gas-phase dissociation HMe-amd → CH3NC(CH3)NH + CH3, parent molecule: N,N'-dimethylacetamidine | PBE0-D3(BJ)//ωB97X-D3(BJ) (remark: not checked against measurements) | BDE at 0 K: 3.28 eV
SnF4(OH2)(g) dissociating to SnF4(g) and H2O(g) | B2GP-PLYP-D3(BJ)//ωB97X-D3(BJ) (remark: not checked against measurements) | BDE at 0 K: 0.69 eV
the gas-phase dissociation Rh(PF3) → Rh + PF3 | CCSD(T)//ωB97X-D3(BJ) (remark: not checked against measurements; a ground state's spin is unsure; an atom's spin-orbit lowering may be too small) | BDE at 0 K: 2.24 eV
splitting of a free TeO2Cl2 molecule into neutral TeOCl2 and O fragments | ωB97M-V//ωB97X-D3(BJ) (remark: not checked against measurements) | BDE at 0 K: 1.90 eV
Fe–H bond in gas-phase FeH | ωB97M-V//ωB97X-D3(BJ) (remark: not checked against measurements) | BDE at 0 K: 2.06 eV
splitting of a free AsOF2 molecule into neutral AsOF and F fragments | ωB97M-V//ωB97X-D3(BJ) (remark: not checked against measurements) | BDE at 0 K: 2.43 eV
splitting of a free SiHClI molecule into neutral SiHI and Cl fragments | B2GP-PLYP-D3(BJ)//ωB97X-D3(BJ) (remark: not checked against measurements) | BDE at 0 K: 3.33 eV
the gas-phase dissociation CH2FCH2F → CH2F + CH2F, parent molecule: 1,2-difluoroethane | PBE0-D3(BJ)//ωB97X-D3(BJ) (remark: not checked against measurements) | BDE at 0 K: 3.78 eV
gas-phase dissociation c-C4F8O → C4F7O (SMILES F[C]1OC(F)(F)C(F)(F)C1(F)F) + F, parent molecule: octafluorotetrahydrofuran | ωB97M-V//ωB97X-D3(BJ) (remark: not checked against measurements) | BDE at 0 K: 5.22 eV
gas-phase dissociation ZnMeBr → ZnBr + CH3 | ωB97M-V//ωB97X-D3(BJ) (remark: not checked against measurements) | BDE at 0 K: 3.17 eV
gas-phase dissociation Ru(EtCp)Et → RuEt + EtCp | ωB97M-V//ωB97X-D3(BJ) (remark: not checked against measurements; a species has a lower, rearranged form) | BDE at 0 K: 4.26 eV
the gas-phase dissociation PbH → Pb + H | CCSD(T)//ωB97X-D3(BJ) (remark: not checked against measurements; an atom's spin-orbit lowering may be too small) | BDE at 0 K: 1.94 eV
splitting of a free Al(SiH3)Cl molecule into neutral Al(SiH3) and Cl fragments | B2GP-PLYP-D3(BJ)//ωB97X-D3(BJ) (remark: not checked against measurements) | BDE at 0 K: 3.80 eV
splitting of a free SeO2Br molecule into neutral SeOBr and O fragments | B2GP-PLYP-D3(BJ)//ωB97X-D3(BJ) (remark: not checked against measurements) | BDE at 0 K: 2.44 eV
gas-phase dissociation SnH2(OMe2) → SnH2 + Me2O | r2SCAN-D4//ωB97X-D3(BJ) (remark: not checked against measurements) | BDE at 0 K: 0.69 eV
vapor-phase Co2(CO)8 splitting into two neutral Co(CO)4 species | B2GP-PLYP-D3(BJ)//ωB97X-D3(BJ) (remark: not checked against measurements; the double hybrid and the other functionals disagree; spin-contaminated) | BDE at 0 K: 4.15 eV
gas-phase dissociation InMe2(OAc) → InMe2 + OAc | ωB97M-V//ωB97X-D3(BJ) (remark: not checked against measurements) | BDE at 0 K: 4.66 eV
the gas-phase dissociation ZnH(CF3) → Zn(CF3) + H | PBE0-D3(BJ)//ωB97X-D3(BJ) (remark: not checked against measurements) | BDE at 0 K: 3.18 eV
gas-phase dissociation Hf(MeCp)2 → Hf(MeCp) + MeCp | r2SCAN-D4//ωB97X-D3(BJ) (remark: not checked against measurements; a ground state's spin is unsure) | BDE at 0 K: 4.54 eV
W(CO)(N2)(g) dissociating to W(N2)(g) and CO(g) | r2SCAN-D4//ωB97X-D3(BJ) (remark: not checked against measurements; includes a large, rough spin-orbit shift; a ground state's spin is unsure) | BDE at 0 K: 2.10 eV
gas-phase dissociation SiEt2 → SiEt + C2H5 | B2GP-PLYP-D3(BJ)//ωB97X-D3(BJ) (remark: not checked against measurements) | BDE at 0 K: 2.89 eV
the gas-phase dissociation PdCp(NH2) → Pd(NH2) + Cp | B2GP-PLYP-D3(BJ)//ωB97X-D3(BJ) (remark: not checked against measurements) | BDE at 0 K: 2.61 eV
SnH(CF3)(g) dissociating to SnH(g) and CF3(g) | ωB97M-V//ωB97X-D3(BJ) (remark: not checked against measurements) | BDE at 0 K: 2.40 eV
gas-phase bond cleavage of CF3CH=CF2 giving CF3CCF2 + H, parent molecule: 1,1,3,3,3-pentafluoropropene | PBE0-D3(BJ)//ωB97X-D3(BJ) (remark: not checked against measurements) | BDE at 0 K: 4.90 eV